HfN5Ti4 in Immm, orthorhombic / PBEsol / mass per unit volume 7.478 g/cm3 / average nearest-neighbor distance ⟨dNN⟩ 2.112 Å / lattice parameter a 3.021 Å / cell parameter along the b axis 4.279 Å / lattice parameter c 15.12 Å / average distance from Ti to its 6 nearest neighbors 2.130 Å
Ge3Sn5 in P-43m, cubic / PBE / mass per unit volume 5.341 g/cm3 / average nearest-neighbor distance ⟨dNN⟩ 2.723 Å / lattice parameter a 6.318 Å / average distance from Ge to its 4 nearest neighbors 2.709 Å / average distance from Sn to its 4 nearest neighbors 2.753 Å
MgZn2Cd3O6 in Cm / PBEsol / mass per unit volume 5.868 g/cm3 / average nearest-neighbor distance ⟨dNN⟩ 2.022 Å / lattice parameter a 5.951 Å / cell parameter along the b axis 10.30 Å / lattice parameter c 5.434 Å / cell angle beta (conventional cell) 90.03 °
AgBr3Cl3Cs2In in Fmm2, orthorhombic / PBEsol / mass per unit volume 4.582 g/cm3 / average nearest-neighbor distance ⟨dNN⟩ 2.832 Å / lattice parameter a 10.43 Å / cell parameter along the b axis 10.86 Å / lattice parameter c 10.68 Å / average distance from Cl to its 2 nearest neighbors 2.607 Å
Al3NiPtRu in C2/m, monoclinic / r2SCAN / mass per unit volume 9.198 g/cm3 / average nearest-neighbor distance ⟨dNN⟩ 2.549 Å / lattice parameter a 8.206 Å / cell parameter along the b axis 6.215 Å / lattice parameter c 6.494 Å / cell angle beta (conventional cell) 108.1 °
Co3GeHf2Si3 in Amm2, orthorhombic / PBE / mass per unit volume 8.987 g/cm3 / average nearest-neighbor distance ⟨dNN⟩ 2.434 Å / lattice parameter a 3.973 Å / cell parameter along the b axis 10.29 Å / lattice parameter c 6.240 Å / average distance from Hf to its 12 nearest neighbors 2.837 Å
boron subarsenide in R-3m, rhombohedral / PBEsol / mass per unit volume 3.610 g/cm3 / average nearest-neighbor distance ⟨dNN⟩ 1.782 Å / lattice parameter a 6.131 Å / lattice parameter c 11.85 Å / average distance from As to its 3 nearest neighbors 1.996 Å; vs measured: density 3.583 g/cm³ (boron carbide type, rhombohedral, 300 K, X-ray), a = 6.142, c = 11.892 Å (rhombohedral, hexagonal axes)
Ga3AsPN in P21 / PBEsol / mass per unit volume 5.255 g/cm3 / average nearest-neighbor distance ⟨dNN⟩ 2.113 Å / lattice parameter a 6.316 Å / cell parameter along the b axis 5.979 Å / lattice parameter c 6.347 Å / cell angle beta (conventional cell) 119.8 °